Computed values

Calculations on free-standing puckered SnS ML with Se at one S site with hybrid DFT (HSE06) yield a most stable charge with Fermi level in mid gap of 0.00 e and an only stable charge of 0.00 e.
Calculations on CH-for-Se substitution in a free-standing octahedral (1T) HfSe2 monolayer with r2SCAN+rVV10 yield a most stable charge with Fermi level in mid gap of -1 e.
Calculations on an adatom of Cl on free-standing monolayer BiOCl with dielectric-dependent range-separated hybrid r2SCAN (remark: a charge is only barely stable) yield a most stable charge with Fermi level in mid gap of -1 e, a highest stable charge of 1 e and a lowest stable charge of -2 e.
Calculations on Sn adatom on freestanding monolayer 1T-HfS2 with dielectric-dependent range-separated hybrid r2SCAN yield a most stable charge with Fermi level in mid gap of 2 e, a highest stable charge of 2 e and a lowest stable charge of -1 e.
With hybrid DFT (HSE06), we obtain for substitutional Se at one S site next to a vacant S site in the same S plane of freestanding single-layer 2H-MoS2 a most stable charge with Fermi level in mid gap of 0.00 e, a highest stable charge of 0.00 e and a lowest stable charge of -1 e.
Calculations on Pb substituting for Sn in free-standing monolayer 1T-SnSe2 with hybrid DFT (HSE06) yield a most stable charge with Fermi level in mid gap of 0.00 e, a highest stable charge of 0.00 e and a lowest stable charge of -1 e.
Calculations on free-standing 2H-WTe2 monolayer with S at the Te site with hybrid DFT (HSE06) yield a most stable charge with Fermi level in mid gap of 0.00 e and an only stable charge of 0.00 e.
With rev-vdW-DF2, we obtain for the Ti adatom on freestanding monolayer 2H-WSe2 under 4% biaxial tensile strain a most stable charge with Fermi level in mid gap of 1 e.
Calculations on CO-for-Se substitution in a free-standing octahedral (1T) PtSe2 monolayer with dielectric-dependent range-separated hybrid r2SCAN yield a most stable charge with Fermi level in mid gap of 0.00 e, a highest stable charge of 1 e and a lowest stable charge of -1 e.
With dielectric-dependent range-separated hybrid r2SCAN, we obtain for C on N's site beside a vacancy of N in free-standing monolayer h-BN a most stable charge with Fermi level in mid gap of 0.00 e, a highest stable charge of 1 e and a lowest stable charge of -1 e.
Calculations on Sc adatom on free-standing monolayer 2H-MoSe2 with r2SCAN+rVV10 yield a most stable charge with Fermi level in mid gap of 1 e.
Calculations on an isolated Ni adatom on free-standing single-layer antimonene (β phase) with rev-vdW-DF2 yield a most stable charge with Fermi level in mid gap of 0.00 e.
Calculations on Te_S in free-standing monolayer Janus 2H-MoSSe with rev-vdW-DF2 yield a most stable charge with Fermi level in mid gap of 0.00 e.
Calculations on Ga adatom on free-standing monolayer 2H-MoTe2 with hybrid DFT (HSE06) (remark: a charge is only barely stable) yield a most stable charge with Fermi level in mid gap of 1 e, a highest stable charge of 1 e and a lowest stable charge of -1 e.
Calculations on the Ti-on-W substitutional defect in unsupported monolayer 2H-WS2 subjected to 2% equibiaxial compression with rev-vdW-DF2 yield a most stable charge with Fermi level in mid gap of -1 e.
With rev-vdW-DF2, we obtain for one Al adatom on unsupported puckered single-layer SnSe a most stable charge with Fermi level in mid gap of 1 e.